AlN(10-10) with one F on each top Al and one H on each top N, recoil ejection of AlF from the surface, 14.74 eV of recoil energy imparted along the outward normal to the entire AlF moiety, attached via 3 Al–N bonds with its Al lying 1.56 Å beneath the topmost atom, 0.93 nm² simulation cell, 0 K, single run | r2SCAN molecular dynamics | vertical displacement of AlF at 86.9 fs: 3.50 Å | vertical displacement of AlF at 116.44 fs: 4.00 Å